Q: What does HSE06+SOC give for conduction-band electrons in Ba1 S2 Se1 (P-421m)?
A: The S at carrier concentration 1e+18 cm⁻³ and T = 600 K is -557 μV/K, the S at carrier concentration 1e+19 cm⁻³ and T = 600 K is -361 μV/K, the S at carrier concentration 1e+20 cm⁻³ and T = 600 K is -184 μV/K and the S at carrier concentration 1e+21 cm⁻³ and T = 600 K is -95 μV/K.

Q: What does r2SCAN+SOC give for hole transport in Ba3 Ga4 O9 (P-1) (remark: The holes are so heavy that they may hop rather than move in bands, which the calculation assumes)?
A: The S at carrier concentration 1e+18 cm⁻³ and T = 600 K is 794 μV/K, the S at carrier concentration 1e+19 cm⁻³ and T = 600 K is 596 μV/K, the S at carrier concentration 1e+20 cm⁻³ and T = 600 K is 398 μV/K and the S at carrier concentration 1e+21 cm⁻³ and T = 600 K is 202 μV/K.